Calculated properties

Within LAK with a full core hole on r2SCAN geometries, an O atom (neighbours Ga at 1.86 Å (which has 4 O), Ga at 1.92 Å (4 O), Ga at 1.95 Å (3 O); 2.98 Å from the defect) at an O vacancy (charge 0; the missing O was bonded to 2 Ga and 1 Zn; nearest metals Ga at 1.6 Å, Ga at 1.7 Å, Zn at 1.8 Å, Ga at 3.7 Å and Zn at 3.9 Å) in In-Ga-Zn oxide (amorphous, 1:3:2 metal atomic ratio) (1 eV smearing, energy calibration from the experimental ZnO peak position) (remark: such values missed their lab check; a learned potential made the glass) is found to have a X-ray absorption onset E_onset at the O K edge (0.25 Mb criterion) of 532.40 eV, a centroid energy of the O K-edge absorption spectrum between 528 and 548 eV of 538.73 eV, an O K-edge XAS peak position (1st of 3 peaks) of 534.6 eV, an O K-edge absorption peak energy (2nd of 3 peaks) of 537.7 eV and a photon energy at the 3rd of 3 O K-edge absorption maxima of 547.2 eV. An O atom (neighbours Ga at 1.85 Å (which has 5 O), Zn at 1.93 Å (4 O), Zn at 2.02 Å (4 O)) in amorphous Ga-Zn oxide (Ga:Zn = 2:1) (defect-free, quenched sample 5, 1 eV broadening, energy scale calibrated to ZnO's measured peak) was studied in r2SCAN with half a core hole (remark: such values missed their lab check; a learned potential made the glass), where its X-ray absorption onset E_onset at the O K edge (0.25 Mb criterion) equals 532.06 eV, its centroid energy of the O K-edge absorption spectrum between 528 and 548 eV equals 538.84 eV, its O K-edge XAS peak position (1st of 3 peaks) equals 534.8 eV, its O K-edge absorption peak energy (2nd of 3 peaks) equals 540.9 eV and its photon energy at the 3rd of 3 O K-edge absorption maxima equals 543.4 eV. Within r2SCAN with a full core hole, an O atom (neighbours Ga at 1.83 Å (which has 4 O), Ga at 1.95 Å (5 O), In at 2.16 Å (6 O)) in In-Ga-Zn oxide (amorphous, 2:1:1 metal atomic ratio) (pristine, quenched model 8, 1 eV broadening, energies calibrated against the measured ZnO peak) (remark: such values missed their lab check; a learned potential made the glass) is found to have a X-ray absorption onset E_onset at the O K edge (0.25 Mb criterion) of 532.00 eV, a centroid energy of the O K-edge absorption spectrum between 528 and 548 eV of 538.84 eV, an O K-edge XAS peak position (1st of 4 peaks) of 533.8 eV, an O K-edge absorption peak energy (2nd of 4 peaks) of 536.5 eV, a photon energy at the 3rd of 4 O K-edge absorption maxima of 539.7 eV and an O K-edge XANES peak energy (peak 4 of 4) of 546.1 eV. An O atom (neighbours Ga at 1.88 Å (which has 5 O), Zn at 1.92 Å (4 O), In at 2.07 Å (5 O)) in amorphous In-Ga-Zn oxide (In:Ga:Zn = 4:1:1) (defect-free, quenched sample 5, rearranged to a lower form, 1 eV broadening, energy scale calibrated to ZnO's measured peak) was studied in r2SCAN with a full core hole (remark: such values missed their lab check; a learned potential made the glass), where its X-ray absorption onset E_onset at the O K edge (0.25 Mb criterion) equals 531.68 eV, its centroid energy of the O K-edge absorption spectrum between 528 and 548 eV equals 538.89 eV, its O K-edge XAS peak position (1st of 4 peaks) equals 534.5 eV, its O K-edge absorption peak energy (2nd of 4 peaks) equals 540.0 eV, its photon energy at the 3rd of 4 O K-edge absorption maxima equals 543.1 eV and its O K-edge XANES peak energy (peak 4 of 4) equals 545.2 eV. An O atom (neighbours Zn at 2.02 Å (which has 4 O), In at 2.17 Å (5 O), In at 2.20 Å (5 O), In at 2.43 Å (6 O)) in amorphous oxide of In and Zn in the atomic ratio 2:1 (pristine, quenched model 4, 1 eV broadening, energies calibrated against the measured ZnO peak) was studied in LAK with a full core hole on r2SCAN geometries (remark: such values missed their lab check; a learned potential made the glass), where its X-ray absorption onset E_onset at the O K edge (0.25 Mb criterion) equals 531.23 eV, its centroid energy of the O K-edge absorption spectrum between 528 and 548 eV equals 538.00 eV, its O K-edge XAS peak position (1st of 2 peaks) equals 532.9 eV and its O K-edge absorption peak energy (2nd of 2 peaks) equals 537.5 eV. An O atom (neighbours Ga at 1.82 Å (which has 4 O), Ga at 1.87 Å (4 O), In at 2.27 Å (6 O); 2.66 Å from the defect) at an O vacancy (charge +2; the missing O was bonded to 2 Ga and 1 Zn; nearest metals Ga at 2.5 Å, Zn at 2.7 Å, Ga at 2.7 Å, Ga at 2.9 Å and Ga at 3.1 Å) in In-Ga-Zn oxide (amorphous, 1:2:1 metal atomic ratio) (1 eV smearing, energy calibration from the experimental ZnO peak position) was studied in r2SCAN with half a core hole (remark: such values missed their lab check; a learned potential made the glass), where its X-ray absorption onset E_onset at the O K edge (0.25 Mb criterion) equals 532.43 eV, its centroid energy of the O K-edge absorption spectrum between 528 and 548 eV equals 538.56 eV, its O K-edge XAS peak position (1st of 2 peaks) equals 534.2 eV and its O K-edge absorption peak energy (2nd of 2 peaks) equals 537.3 eV. Within r2SCAN with half a core hole, an O atom (neighbours Ga at 1.84 Å (which has 4 O), In at 2.08 Å (6 O), In at 2.17 Å (6 O)) in amorphous In-Ga-Zn oxide (In:Ga:Zn = 2:1:3) (defect-free, quenched sample 6, 1 eV broadening, energy scale calibrated to ZnO's measured peak) (remark: such values missed their lab check; a learned potential made the glass) is found to have a X-ray absorption onset E_onset at the O K edge (0.25 Mb criterion) of 531.83 eV, a centroid energy of the O K-edge absorption spectrum between 528 and 548 eV of 538.77 eV, an O K-edge XAS peak position (1st of 2 peaks) of 534.2 eV and an O K-edge absorption peak energy (2nd of 2 peaks) of 537.8 eV. An O atom (neighbours Ga at 2.00 Å (which has 6 O), Zn at 2.02 Å (4 O), In at 2.19 Å (5 O), In at 2.35 Å (5 O)) in In-Ga-Zn oxide (amorphous, 3:2:1 metal atomic ratio) (pristine, quenched model 2, 1 eV broadening, energies calibrated against the measured ZnO peak) was studied in r2SCAN with a full core hole (remark: such values missed their lab check; a learned potential made the glass), where its X-ray absorption onset E_onset at the O K edge (0.25 Mb criterion) equals 531.27 eV, its centroid energy of the O K-edge absorption spectrum between 528 and 548 eV equals 538.28 eV, its O K-edge XAS peak position (1st of 3 peaks) equals 532.4 eV, its O K-edge absorption peak energy (2nd of 3 peaks) equals 534.6 eV and its photon energy at the 3rd of 3 O K-edge absorption maxima equals 539.5 eV. An O atom (of a hydroxyl; neighbours Ga at 1.88 Å (which has 4 O), Ga at 1.91 Å (5 O); H at 0.984 Å; 0.98 Å from the defect) at interstitial H (charge +1; as a hydroxyl; nearest metals Ga at 2.6 Å, Ga at 2.6 Å, Ga at 2.7 Å, Ga at 3.1 Å and In at 3.3 Å) in amorphous oxide of In and Ga in the atomic ratio 1:2 (1 eV smearing, energy calibration from the experimental ZnO peak position) was studied in r2SCAN with half a core hole (remark: such values missed their lab check; a learned potential made the glass; includes a lasting rearrangement of the glass), where its X-ray absorption onset E_onset at the O K edge (0.25 Mb criterion) equals 534.72 eV, its centroid energy of the O K-edge absorption spectrum between 528 and 548 eV equals 540.51 eV, its O K-edge XAS peak position (1st of 2 peaks) equals 538.2 eV and its O K-edge absorption peak energy (2nd of 2 peaks) equals 540.2 eV. An O atom (of a hydroxyl; neighbours Ga at 1.98 Å (which has 5 O), Zn at 2.08 Å (5 O), Zn at 2.25 Å (5 O); H at 0.983 Å; 0.98 Å from the defect) at interstitial H (charge +1; as a hydroxyl; nearest metals Zn at 2.5 Å, Ga at 2.5 Å, Zn at 2.5 Å, Zn at 2.6 Å and Ga at 2.8 Å) in amorphous Ga-Zn oxide (Ga:Zn = 1:1) (1 eV broadening, energy scale calibrated to ZnO's measured peak) was studied in r2SCAN with a full core hole (remark: such values missed their lab check; a learned potential made the glass; includes a lasting rearrangement of the glass), where its X-ray absorption onset E_onset at the O K edge (0.25 Mb criterion) equals 533.78 eV, its centroid energy of the O K-edge absorption spectrum between 528 and 548 eV equals 539.51 eV, its O K-edge XAS peak position (1st of 2 peaks) equals 535.5 eV and its O K-edge absorption peak energy (2nd of 2 peaks) equals 538.7 eV. An O atom (neighbours In at 2.10 Å (which has 6 O), Zn at 2.11 Å (4 O), In at 2.12 Å (5 O), In at 2.23 Å (6 O)) in In-Ga-Zn oxide (amorphous, 3:1:1 metal atomic ratio) (pristine, quenched model 8, 1 eV broadening, energies calibrated against the measured ZnO peak) was studied in r2SCAN with half a core hole (remark: such values missed their lab check; a learned potential made the glass), where its X-ray absorption onset E_onset at the O K edge (0.25 Mb criterion) equals 531.75 eV, its centroid energy of the O K-edge absorption spectrum between 528 and 548 eV equals 538.32 eV, its O K-edge XAS peak position (1st of 2 peaks) equals 533.8 eV and its O K-edge absorption peak energy (2nd of 2 peaks) equals 539.2 eV. An O atom (neighbours In at 2.12 Å (which has 5 O), In at 2.12 Å (6 O), In at 2.18 Å (6 O), Zn at 2.32 Å (5 O)) in amorphous oxide of In and Zn in the atomic ratio 5:1 (pristine, quenched model 7, 1 eV broadening, energies calibrated against the measured ZnO peak) was studied in r2SCAN with half a core hole (remark: such values missed their lab check; a learned potential made the glass), where its X-ray absorption onset E_onset at the O K edge (0.25 Mb criterion) equals 531.37 eV, its centroid energy of the O K-edge absorption spectrum between 528 and 548 eV equals 538.37 eV, its O K-edge XAS peak position (1st of 4 peaks) equals 533.9 eV, its O K-edge absorption peak energy (2nd of 4 peaks) equals 538.5 eV, its photon energy at the 3rd of 4 O K-edge absorption maxima equals 540.6 eV and its O K-edge XANES peak energy (peak 4 of 4) equals 545.3 eV. An O atom (of a hydroxyl; neighbours Ga at 1.86 Å (which has 4 O), Ga at 1.90 Å (5 O); H at 0.983 Å; 0.98 Å from the defect) at interstitial H (charge +1; as a hydroxyl; nearest metals Ga at 2.4 Å, Ga at 2.6 Å, Ga at 2.6 Å, Ga at 2.8 Å and Ga at 3.4 Å) in amorphous oxide of Ga and Zn in the atomic ratio 5:1 (1 eV smearing, energy calibration from the experimental ZnO peak position) was studied in LAK with a full core hole on r2SCAN geometries (remark: such values missed their lab check; a learned potential made the glass; includes a lasting rearrangement of the glass), where its X-ray absorption onset E_onset at the O K edge (0.25 Mb criterion) equals 534.51 eV, its centroid energy of the O K-edge absorption spectrum between 528 and 548 eV equals 539.86 eV and its photon energy hν of the single maximum in the O K-edge photoabsorption cross-section equals 538.0 eV. An O atom (neighbours In at 2.08 Å (which has 5 O), In at 2.12 Å (5 O), In at 2.12 Å (6 O); 2.32 Å from the defect) at an O vacancy (charge +2; the missing O was bonded to 3 In and 1 Ga; nearest metals In at 2.4 Å, In at 2.5 Å, In at 2.5 Å, Ga at 2.5 Å and Ga at 3.2 Å) in In-Ga-Zn oxide (amorphous, 1:4:1 metal atomic ratio) (1 eV smearing, energy calibration from the experimental ZnO peak position) was studied in r2SCAN with a full core hole (remark: such values missed their lab check; a learned potential made the glass; includes a lasting rearrangement of the glass), where its X-ray absorption onset E_onset at the O K edge (0.25 Mb criterion) equals 531.63 eV, its centroid energy of the O K-edge absorption spectrum between 528 and 548 eV equals 538.03 eV, its O K-edge XAS peak position (1st of 2 peaks) equals 532.8 eV and its O K-edge absorption peak energy (2nd of 2 peaks) equals 539.0 eV. Within LAK with a full core hole on r2SCAN geometries, an O atom (neighbours Zn at 1.98 Å (which has 4 O), In at 2.15 Å (6 O), In at 2.40 Å (6 O), In at 2.40 Å (5 O)) in low-density non-crystalline InGaZnO4 (mass density 5.53 g/cm³) (pristine, quenched model 6, 1 eV broadening, energies calibrated against the measured ZnO peak) (remark: such values missed their lab check; a learned potential made the glass) is found to have a X-ray absorption onset E_onset at the O K edge (0.25 Mb criterion) of 531.05 eV, a centroid energy of the O K-edge absorption spectrum between 528 and 548 eV of 538.15 eV, an O K-edge XAS peak position (1st of 3 peaks) of 532.5 eV, an O K-edge absorption peak energy (2nd of 3 peaks) of 538.4 eV and a photon energy at the 3rd of 3 O K-edge absorption maxima of 541.1 eV. Within r2SCAN with half a core hole, the mean spectrum of 8 random O atoms in amorphous In-Ga-Zn oxide (In:Ga:Zn = 2:2:1) (defect-free, quenched sample 6, 1 eV broadening, energy scale calibrated to ZnO's measured peak) (remark: such values missed their lab check; a learned potential made the glass) is found to have a X-ray absorption onset E_onset at the O K edge (0.25 Mb criterion) of 531.83 eV, a centroid energy of the O K-edge absorption spectrum between 528 and 548 eV of 538.87 eV, an O K-edge XAS peak position (1st of 2 peaks) of 534.3 eV and an O K-edge absorption peak energy (2nd of 2 peaks) of 538.3 eV. An O atom (neighbours Ga at 1.85 Å (which has 4 O), In at 2.08 Å (4 O), In at 2.16 Å (6 O)) in amorphous oxide of In and Ga in the atomic ratio 2:1 (pristine, quenched model 6, 1 eV broadening, energies calibrated against the measured ZnO peak) was studied in r2SCAN with half a core hole (remark: such values missed their lab check; a learned potential made the glass), where its X-ray absorption onset E_onset at the O K edge (0.25 Mb criterion) equals 531.84 eV, its centroid energy of the O K-edge absorption spectrum between 528 and 548 eV equals 538.46 eV, its O K-edge XAS peak position (1st of 2 peaks) equals 536.4 eV and its O K-edge absorption peak energy (2nd of 2 peaks) equals 538.4 eV. An O atom (neighbours Ga at 1.94 Å (which has 4 O), In at 2.10 Å (5 O), In at 2.16 Å (6 O); 1.68 Å from the defect) at an O vacancy (charge +2; the missing O was bonded to 4 In; nearest metals In at 2.3 Å, In at 2.4 Å, In at 2.4 Å, Zn at 2.8 Å and In at 3.3 Å) in amorphous In-Ga-Zn oxide (In:Ga:Zn = 1:1:2) (1 eV broadening, energy scale calibrated to ZnO's measured peak) was studied in r2SCAN with half a core hole (remark: such values missed their lab check; a learned potential made the glass; includes a lasting rearrangement of the glass), where its X-ray absorption onset E_onset at the O K edge (0.25 Mb criterion) equals 531.34 eV, its centroid energy of the O K-edge absorption spectrum between 528 and 548 eV equals 538.70 eV, its O K-edge XAS peak position (1st of 3 peaks) equals 533.5 eV, its O K-edge absorption peak energy (2nd of 3 peaks) equals 538.2 eV and its photon energy at the 3rd of 3 O K-edge absorption maxima equals 546.6 eV. An O atom (neighbours Ga at 1.88 Å (which has 5 O), Ga at 1.88 Å (5 O), Ga at 1.97 Å (5 O)) in amorphous oxide of In and Ga in the atomic ratio 1:5 (pristine, quenched model 4, 1 eV broadening, energies calibrated against the measured ZnO peak) was studied in LAK with a full core hole on r2SCAN geometries (remark: such values missed their lab check; a learned potential made the glass), where its X-ray absorption onset E_onset at the O K edge (0.25 Mb criterion) equals 532.44 eV, its centroid energy of the O K-edge absorption spectrum between 528 and 548 eV equals 538.99 eV, its O K-edge XAS peak position (1st of 2 peaks) equals 535.0 eV and its O K-edge absorption peak energy (2nd of 2 peaks) equals 539.9 eV. An O atom (neighbours Zn at 1.91 Å (which has 4 O), In at 2.08 Å (6 O), In at 2.13 Å (6 O)) in amorphous In-Zn oxide (In:Zn = 1:5) (defect-free, quenched sample 5, 1 eV broadening, energy scale calibrated to ZnO's measured peak) was studied in r2SCAN with a full core hole (remark: such values missed their lab check; a learned potential made the glass), where its X-ray absorption onset E_onset at the O K edge (0.25 Mb criterion) equals 531.49 eV, its centroid energy of the O K-edge absorption spectrum between 528 and 548 eV equals 538.29 eV, its O K-edge XAS peak position (1st of 3 peaks) equals 533.1 eV, its O K-edge absorption peak energy (2nd of 3 peaks) equals 537.7 eV and its photon energy at the 3rd of 3 O K-edge absorption maxima equals 543.8 eV. Within r2SCAN with half a core hole, an O atom (neighbours Ga at 1.88 Å (which has 5 O), Ga at 1.89 Å (4 O), Zn at 2.10 Å (4 O), Zn at 2.12 Å (6 O)) in amorphous In-Ga-Zn oxide (In:Ga:Zn = 2:3:1) (defect-free, quenched sample 1, 1 eV broadening, energy scale calibrated to ZnO's measured peak) (remark: such values missed their lab check; a learned potential made the glass) is found to have a X-ray absorption onset E_onset at the O K edge (0.25 Mb criterion) of 532.50 eV, a centroid energy of the O K-edge absorption spectrum between 528 and 548 eV of 539.25 eV, an O K-edge XAS peak position (1st of 4 peaks) of 534.9 eV, an O K-edge absorption peak energy (2nd of 4 peaks) of 538.0 eV, a photon energy at the 3rd of 4 O K-edge absorption maxima of 540.8 eV and an O K-edge XANES peak energy (peak 4 of 4) of 544.9 eV. Within LAK with a full core hole on r2SCAN geometries, a hydroxyl's O at interstitial H (charge +1) in In-Ga-Zn oxide (amorphous, 5:1:6 metal atomic ratio) (remark: such values missed their lab check; a learned potential made the glass; some sites aren't minima in HSE06; some sites include a lasting rearrangement of the glass) is found to have a mean E_onset at the O K edge (8 sites bonded to 1 In + 2 Zn, threshold 0.25 Mb, broadening 1 eV, calibrated to expt. ZnO peak) of 533.41 eV, a centre of gravity of the oxygen K-edge absorption spectrum over 528–548 eV, with 1 eV broadening and calibration to the measured peak of ZnO, averaged across 30 sites of 539.23 eV, a lowest O K-edge XAS centroid among 30 sites (528–548 eV window, 1 eV broadening, aligned to the experimental peak of ZnO) of 538.59 eV, a max E_centroid across 30 sites for O K-edge XAS (528–548 eV, 1 eV broadening, calibrated on the measured ZnO peak) of 539.72 eV, a 1σ of the O K-edge XANES centroid (N = 30 sites) of 0.27 eV and a site-averaged O K-edge NEXAFS centroid for the 11 atoms with a first coordination shell of 2 In and 1 Zn (528–548 eV window, 1 eV broadening, calibrated to the experimental peak position of ZnO) of 539.20 eV. Within r2SCAN with a full core hole, an O atom (of a hydroxyl; neighbours Zn at 2.00 Å (which has 5 O), In at 2.24 Å (6 O), In at 2.32 Å (6 O); H at 0.990 Å; 0.99 Å from the defect) at interstitial H (charge +1; as a hydroxyl; nearest metals Zn at 2.5 Å, In at 2.8 Å, In at 2.9 Å, In at 3.0 Å and In at 3.0 Å) in In-Ga-Zn oxide (amorphous, 10:1:1 metal atomic ratio) (1 eV smearing, energy calibration from the experimental ZnO peak position) (remark: such values missed their lab check; a learned potential made the glass; the structure isn't a minimum in HSE06; includes a lasting rearrangement of the glass) is found to have a X-ray absorption onset E_onset at the O K edge (0.25 Mb criterion) of 533.36 eV, a centroid energy of the O K-edge absorption spectrum between 528 and 548 eV of 539.35 eV, an O K-edge XAS peak position (1st of 2 peaks) of 536.3 eV and an O K-edge absorption peak energy (2nd of 2 peaks) of 539.2 eV. Within LAK with a full core hole on r2SCAN geometries, an O atom (neighbours In at 2.01 Å (which has 6 O), In at 2.05 Å (6 O), In at 2.11 Å (6 O)) in a-In2O3 (pristine, quenched model 7, 1 eV broadening, energies calibrated against the measured ZnO peak) (remark: such values missed their lab check; a learned potential made the glass) is found to have a X-ray absorption onset E_onset at the O K edge (0.25 Mb criterion) of 531.34 eV, a centroid energy of the O K-edge absorption spectrum between 528 and 548 eV of 538.34 eV, an O K-edge XAS peak position (1st of 2 peaks) of 533.9 eV and an O K-edge absorption peak energy (2nd of 2 peaks) of 539.4 eV.